Simulation summary

HSE06 on r²SCAN geometries predicts that a Ga atom (bonded to 4 O; 3.69 Å from the defect) at an O vacancy (charge +2; the missing O was bonded to 4 In; nearest metals In at 2.1 Å, In at 2.2 Å, In at 2.5 Å, In at 2.7 Å and Ga at 3.7 Å) in a-In-Ga-O (cation ratio In:Ga = 1:1) (remark: such values missed their lab check; a learned potential made the glass) has a ⁷¹Ga NMR quadrupolar coupling parameter C_Q of 14.0 MHz.
r2SCAN predicts that a Ga atom (bonded to 4 O; 3.93 Å from the defect) at an O vacancy holding one H (charge -1; as H on metal; the missing O was bonded to 3 Ga; nearest metals Ga at 1.6 Å, Ga at 1.8 Å, Ga at 2.1 Å, Ga at 3.4 Å and Ga at 3.6 Å) in amorphous indium gallium zinc oxide with an atomic ratio of In:Ga:Zn = 1:3:2 (remark: such values missed their lab check; a learned potential made the glass; metals trap two of the electrons, and in HSE06 such forms are almost never as stable as charge +1) has a ⁷¹Ga NMR quadrupolar coupling parameter C_Q of 12.9 MHz and an asymmetry parameter of the nuclear quadrupole interaction of 0.36.
HSE06 on r²SCAN geometries gives a Ga atom (bonded to 5 O; to 4 O without the defect; 2.86 Å from the defect) at an O vacancy (charge 0; the missing O was bonded to 1 In and 2 Ga; nearest metals In at 1.6 Å, Ga at 1.7 Å, Ga at 2.9 Å, In at 3.1 Å and Zn at 3.4 Å) in amorphous In-Ga-Zn oxide (In:Ga:Zn = 1:2:1) (remark: such values missed their lab check; a learned potential made the glass; includes a lasting rearrangement of the glass) a ⁷¹Ga NMR quadrupolar coupling parameter C_Q of 22.7 MHz.
LAK on r²SCAN geometries gives a Ga atom (bonded to 4 O; 3.44 Å from the defect) at interstitial H (charge +1; as a hydroxyl; nearest metals Zn at 2.3 Å, Ga at 2.4 Å, Zn at 2.8 Å, Zn at 2.9 Å and Zn at 3.1 Å) in low-density non-crystalline InGaZnO4 (mass density 5.53 g/cm³) (remark: such values missed their lab check; a learned potential made the glass) a ⁷¹Ga NMR quadrupolar coupling parameter C_Q of 21.4 MHz.